monoclinic AgGaSTe (#9), (010) facet, 8.4 Å slab by GGA-PBEsol => surface energy 0.34 J/m²
rhombohedral CdS (#160), (11-20) facet, 6.2 Å slab by GGA-PBEsol => surface energy 0.44 J/m²
Ca3Mg2In3 (Immm), (010) surface, 7.4 Å film by PET-OMat-S (machine-learned potential) => surface energy 0.56 J/m²
triclinic IrTe2 (#2), (100) facet, 9.1 Å slab by optB88-vdW (remark: doubtful: it includes the strain energy of another functional's geometry) => surface energy 0.95 J/m²
orthorhombic La2NiSb (#62), (010) facet, 9.0 Å slab by SevenNet-0 (machine-learned potential) => surface energy 0.72 J/m²
tetragonal YNiCuSi2 (#119), (100) facet, 11.8 Å slab by r²SCAN => surface energy 1.87 J/m²
CaPtGe (Imm2), (100) surface, 4.3 Å film by PET-OMAD-S (machine-learned potential) => surface energy 1.01 J/m²
Cs2ZrCl6 (Fm-3m), (111) surface, 12.0 Å film by SevenNet-l3i5 (machine-learned potential) => surface energy 0.04 J/m²